Calculated properties

c-In₂O₃, Zn atom occupying an In lattice site next to a Ti atom occupying an In lattice site, charge 0, on the In site with 6 O at 2.18 Å and the In site with 6 O at 2.13 to 2.23 Å, atom: O with 1 Ti at 1.86 Å and 2 In at 2.15 to 2.26 Å, 1.9 Å from the defect
functional: HSE06 ΔSCF on r2SCAN geometries
remark: such values missed their lab check
binding-energy shift of the O 1s photoemission peak from its position in the defect-free material: -0.18 eV

a-HfO₂-coated a-SiO₂, O atom (bonded to 2 Si at 1.67 to 1.68 Å and 1 Hf at 2.38 Å; 2.6 Å from the defect's centre; 1.5 Å into the amorphous SiO2 from the interface) at interstitial H (charge -1; 1.8 Å into the amorphous SiO2 from the interface) in a stack
functional: PBEsol ΔSCF on HSE06 geometries
remark: atoms' shifts narrowly missed their lab check; one small model of the interface
EB(O 1s, with defect) − EB(O 1s, same atom without defect): -0.53 eV
initial-state O 1s binding energy shift relative to the same atom in the defect-free structure: -0.66 eV
final-state component of the O 1s CLS vs. the same atom in the defect-free cell: 0.13 eV

GeO2 on Ge(001), O atom (bonded to 1 H at 0.96 Å and 1 Ge at 1.73 Å with an angle of 117°; bonded to the added H; 2.0 Å into the amorphous GeO2 from the interface) at interstitial H (charge -1; 2.6 Å into the amorphous GeO2 from the interface) in a stack
functional: HSE06 ΔSCF
remark: atoms' shifts narrowly missed their lab check; one small model of the interface; atoms move off their sites; the H stays a proton, with its electrons on the stack's own atoms
EB(O 1s, with defect) − EB(O 1s, same atom without defect): 0.83 eV

amorphous Ga₂O₃, O atom (neighbours Ga at 1.83 Å (which has 4 O), Ga at 1.89 Å (5 O), Ga at 2.14 Å (5 O); 1.59 Å from the defect) at an O vacancy (charge +2; the missing O was bonded to 3 Ga; nearest metals Ga at 1.4 Å, Ga at 2.0 Å, Ga at 2.3 Å, Ga at 2.7 Å and Ga at 3.3 Å)
functional: r2SCAN ΔSCF
remark: not checked against measurements; a learned potential made the glass; without the cell's charged background, about 0.2 eV higher per unit of positive charge
oxygen 1s core-level binding energy minus its mean value in the film without defects: -0.68 eV

Hf1 O4 Zr1 (Pc), W atom occupying a Hf lattice site next to a Ga atom occupying a Hf lattice site, polar orthorhombic phase, Hf and Zr in alternate (001) planes, charge +1, atom: O with 1 Ga at 2.07 Å, 1 W at 2.18 Å and 2 Zr at 2.18 to 2.39 Å, 2.1 Å from the defect
functional: HSE06 ΔSCF on r2SCAN geometries
remark: such values missed their lab check
O 1s BE shift referenced to the same crystallographic site in the pristine host: 0.06 eV
O 1s core-level shift with respect to the site-averaged pristine bulk value: 0.29 eV

amorphous Ga-Zn oxide (Ga:Zn = 1:1), O atom (neighbours Ga at 1.82 Å (which has 4 O), Zn at 1.93 Å (4 O), Zn at 1.97 Å (3 O); 3.02 Å from the defect) at interstitial H (charge -1; as H on metal; nearest metals Zn at 1.6 Å, Zn at 1.8 Å, Ga at 2.8 Å, Zn at 2.9 Å and Zn at 2.9 Å)
functional: HSE06 ΔSCF on r2SCAN geometries
remark: not checked against measurements; a learned potential made the glass; usually not the lowest form at this charge; without the cell's charged background, about 0.2 eV higher per unit of positive charge
oxygen 1s core-level binding energy minus its mean value in the film without defects: -0.64 eV

Al1 As1, O atom occupying an As lattice site next to a Be atom occupying an Al lattice site, charge 0, atom: O with 3 Al at 1.92 Å, part of the defect
functional: PBEsol ΔSCF on r2SCAN geometries
remark: such values missed their lab check; one k-point can split like atoms by about 0.3 eV
O 1s core-level binding energy shift relative to substitutional O on the As site in charge state +1: -0.25 eV

N-incorporated SiO₂ on Si(110), added O atom (bonded to 2 Si at 1.61 to 1.64 Å with an angle of 140°; 0.1 Å into the amorphous SiO2 from the interface) at an N dangling bond (backed by two Si) with O in place of the N (charge 0; 0.1 Å into the amorphous SiO2 from the interface) in a stack
functional: HSE06 ΔSCF
remark: atoms' shifts narrowly missed their lab check; one small model of the interface
O 1s XPS peak shift toward higher binding energy from the average position inside the amorphous SiO₂ before the defect is introduced: -1.04 eV

argutite (GeO₂), Ir atom occupying a Ge lattice site, charge -1, atom: O with 2 Ge at 1.84 to 1.85 Å and 1 Ir at 2.01 Å, 2.0 Å from the defect
functional: r2SCAN ΔSCF
remark: such values missed their lab check
binding-energy shift of the O 1s photoemission peak from its position in the defect-free material: -0.68 eV
initial-state O 1s binding-energy shift with respect to the pristine crystal: -0.63 eV
screening contribution to the O 1s binding-energy shift with respect to the pristine crystal: -0.05 eV

amorphous multicomponent oxide with In, Ga and Zn cations in a mole ratio of 4:1:1, O atom (neighbours Ga at 1.83 Å (which has 4 O), In at 2.08 Å (6 O), In at 2.12 Å (5 O); 2.74 Å from the defect) at interstitial H (charge -1; as H on metal; nearest metals Zn at 1.6 Å, In at 2.4 Å, Ga at 2.9 Å, In at 3.0 Å and In at 3.0 Å)
functional: HSE06 ΔSCF on r2SCAN geometries
remark: not checked against measurements; a learned potential made the glass; usually not the lowest form at this charge; without the cell's charged background, about 0.2 eV higher per unit of positive charge
oxygen 1s core-level binding energy minus its mean value in the film without defects: -0.16 eV

amorphous multicomponent oxide with In, Ga and Zn cations in a mole ratio of 2:3:1, O atom (neighbours In at 2.08 Å (which has 5 O), Ga at 2.11 Å (5 O), In at 2.14 Å (5 O), Zn at 2.14 Å (4 O); 2.79 Å from the defect) at an O vacancy (charge +2; the missing O was bonded to 1 In, 1 Ga and 1 Zn; nearest metals Zn at 2.3 Å, In at 2.4 Å, Ga at 2.6 Å, In at 3.0 Å and In at 3.2 Å)
functional: HSE06 ΔSCF on r2SCAN geometries
remark: not checked against measurements; a learned potential made the glass; includes a lasting rearrangement of the glass; without the cell's charged background, about 0.2 eV higher per unit of positive charge
oxygen 1s core-level binding energy minus its mean value in the film without defects: 0.00 eV

non-crystalline In-Ga oxide of metal composition In:Ga = 1:5, O atom (neighbours Ga at 1.80 Å (which has 4 O), Ga at 1.80 Å (4 O); 2.68 Å from the defect) at an O vacancy with one H 3.2 Å away (charge -1; as H on metal; the missing O was bonded to 3 Ga; the metals nearest to the vacant site are Ga at 1.6 Å, In at 1.8 Å, Ga at 2.1 Å, Ga at 3.1 Å and Ga at 3.4 Å)
functional: HSE06 ΔSCF on r2SCAN geometries
remark: not checked against measurements; a learned potential made the glass; metals trap two of the electrons, and in HSE06 such forms are almost never as stable as charge +1; without the cell's charged background, about 0.2 eV higher per unit of positive charge
oxygen 1s core-level binding energy minus its mean value in the film without defects: -0.92 eV

amorphous multicomponent oxide with In, Ga and Zn cations in a mole ratio of 3:2:1, O atom (of a hydroxyl; neighbours In at 2.16 Å (which has 6 O), In at 2.30 Å (5 O), In at 2.37 Å (6 O); H at 0.979 Å; 0.98 Å from the defect) at interstitial H (charge +1; as a hydroxyl; nearest metals In at 2.5 Å, In at 2.5 Å, In at 2.6 Å, In at 3.1 Å and Ga at 3.3 Å)
functional: LAK ΔSCF on r2SCAN geometries
remark: a learned potential made the glass; without the cell's charged background, about 0.2 eV higher per unit of positive charge
oxygen 1s core-level binding energy minus its mean value in the film without defects: 1.54 eV

bare Cu(100) slab, O atom (bonded to Mo, and to 2 Cu of the surface) of intact adsorbed MoO2Cl2, surface coverage 0.99 nm⁻²
functional: PBEsol ΔSCF on r2SCAN+rVV10 geometries
remark: not checked against measurements; at best metastable, as a reacted form is lower
BE(O 1s) + Φ(adsorbate-free surface) − BE(O 1s, O bonded to Mo in MoO₂Cl₂ gas): -3.04 eV

amorphous multicomponent oxide with In, Ga and Zn cations in a mole ratio of 10:1:1, O atom (of a hydroxyl; neighbours Zn at 2.09 Å (which has 5 O), In at 2.20 Å (6 O), In at 2.29 Å (5 O); H at 0.969 Å; 0.97 Å from the defect) at interstitial H (charge -1; as a hydroxyl; nearest metals Zn at 2.5 Å, In at 2.6 Å, In at 2.8 Å, In at 2.9 Å and In at 3.3 Å)
functional: HSE06 ΔSCF on r2SCAN geometries
remark: a learned potential made the glass; it may ionize in a larger cell; metals trap two of the electrons, and in HSE06 such forms are almost never as stable as charge +1; without the cell's charged background, about 0.2 eV higher per unit of positive charge
oxygen 1s core-level binding energy minus its mean value in the film without defects: 1.40 eV

a-HfO₂/ML-WS₂, O atom (bonded to 2 Hf at 1.96 Å with an angle of 138°; 3.0 Å from the defect's centre; 1.7 Å into the amorphous HfO2 from the interface) at an O dangling bond (backed by one Hf) with F in place of the O (charge 0; 1.5 Å into the amorphous HfO2 from the interface) in a stack
functional: HSE06 ΔSCF on HSE06+D3(BJ) geometries
remark: atoms' shifts narrowly missed their lab check; one small model of the interface
EB(O 1s, with defect) − EB(O 1s, same atom without defect): -0.23 eV

bare, unpassivated (110) InP, O atom (bonded to O, and to P of the surface) of intact adsorbed O2, surface coverage 0.68 nm⁻²
functional: r2SCAN ΔSCF on r2SCAN+rVV10 geometries
remark: not checked against measurements; a bond of the surface opens; less sure, as electrons probably drifted into a level that the hole pulls down
O 1s BE shift from O with 2 bonded H neighbors in H₂O vapor: -2.91 eV
electronic relaxation part of the oxygen 1s XPS shift, referenced to O attached to 2 H in H₂O vapour: -5.10 eV

bare Mo(110), O atom (bonded to H and C, and to 2 Mo of the surface) of intact adsorbed tBuOH, coverage 0.89 per nm²
functional: PBEsol ΔSCF on r2SCAN+rVV10 geometries
remark: not checked against measurements
core-level O 1s binding-energy shift (relative to O bonded to H and C in gaseous tBuOH, after adding the adsorbate-free surface's work function): -0.16 eV

bare Al(111), O atom (bonded to C and Si, and to Al of the surface) of intact adsorbed Si(OEt)4, coverage 0.91 per nm²
functional: r2SCAN ΔSCF on r2SCAN+rVV10 geometries
remark: not checked against measurements
core-level O 1s binding-energy shift (relative to O bonded to C and Si in gaseous Si(OEt)4, after adding the adsorbate-free surface's work function): 0.12 eV
initial-state part of the O 1s shift (relative to O bonded to C and Si in gaseous Si(OEt)4, after adding the adsorbate-free surface's work function): 2.43 eV
final-state (screening) part of the O 1s shift (relative to O bonded to C and Si in gaseous Si(OEt)4, after adding the adsorbate-free surface's work function): -2.31 eV

a-Hf₀.₅Zr₀.₅O₂-coated a-SiO₂, O atom (bonded to 3 Zr at 2.02 to 2.12 Å; 2.8 Å from the defect's centre; 5.6 Å into the amorphous Hf0.5Zr0.5O2 from the interface) at interstitial H (charge -1; 3.0 Å into the amorphous Hf0.5Zr0.5O2 from the interface) in a stack
functional: PBEsol ΔSCF on HSE06 geometries
remark: atoms' shifts narrowly missed their lab check; one small model of the interface
EB(O 1s, with defect) − EB(O 1s, same atom without defect): -0.15 eV
initial-state O 1s binding energy shift relative to the same atom in the defect-free structure: -0.13 eV
final-state component of the O 1s CLS vs. the same atom in the defect-free cell: -0.02 eV

a-Al₂O₃-coated a-InGaZn₄O₇, O atom (bonded to 1 W at 1.81 Å and 1 Zn at 1.98 Å with an angle of 145°; bonded to the added W; 1.4 Å into the amorphous InGaZn4O7 from the interface) at W on Zn's site with added H (charge +5; 1.9 Å into the amorphous InGaZn4O7 from the interface) in a stack
functional: r2SCAN ΔSCF on HSE06 geometries
remark: atoms' shifts narrowly missed their lab check; one small model of the interface; includes a wider rearrangement of the stack; an unsure alignment
EB(O 1s, with defect) − EB(O 1s, same atom without defect): 1.59 eV

non-crystalline In-Zn oxide of metal composition In:Zn = 2:1, O atom (neighbours Zn at 1.88 Å (which has 4 O), Zn at 2.01 Å (5 O), In at 2.12 Å (6 O); 2.95 Å from the defect) at an O vacancy (charge +2; the missing O was bonded to 2 In and 1 Zn; nearest metals In at 2.1 Å, Zn at 2.4 Å, In at 3.0 Å, Zn at 3.0 Å and In at 3.2 Å)
functional: LAK ΔSCF on r2SCAN geometries
remark: not checked against measurements; a learned potential made the glass; includes a lasting rearrangement of the glass; without the cell's charged background, about 0.2 eV higher per unit of positive charge
oxygen 1s core-level binding energy minus its mean value in the film without defects: -0.97 eV

amorphous SiO2 on amorphous InGaZnO4, O atom (bonded to 1 H at 0.97 Å and 2 In at 2.09 to 2.13 Å; bonded to the added H; 0.9 Å into the amorphous InGaZnO4 from the interface) at a Ga vacancy with added 2 H (charge +1; 2.1 Å into the amorphous InGaZnO4 from the interface) in a stack
functional: PBEsol ΔSCF on HSE06 geometries
remark: atoms' shifts narrowly missed their lab check; one small model of the interface; includes a wider rearrangement of the stack; an unsure alignment; atoms move off their sites
EB(O 1s, with defect) − EB(O 1s, same atom without defect): 1.49 eV
initial-state O 1s binding energy shift relative to the same atom in the defect-free structure: 0.80 eV
final-state component of the O 1s CLS vs. the same atom in the defect-free cell: 0.69 eV

a-Al₂O₃/(-201) β-Ga₂O₃ heterostructure, O atom (bonded to 2 Al at 1.80 to 1.83 Å and 1 Ga at 1.95 Å; 2.6 Å from the defect's centre; 1.2 Å into the amorphous Al2O3 from the interface) at an O vacancy (charge 0; 0.8 Å into the β-Ga2O3 from the interface) in a stack
functional: PBEsol ΔSCF on HSE06 geometries
remark: atoms' shifts narrowly missed their lab check; one small model of the interface; the glass has partly ordered
EB(O 1s, with defect) − EB(O 1s, same atom without defect): 0.26 eV
initial-state O 1s binding energy shift relative to the same atom in the defect-free structure: 0.41 eV
final-state component of the O 1s CLS vs. the same atom in the defect-free cell: -0.15 eV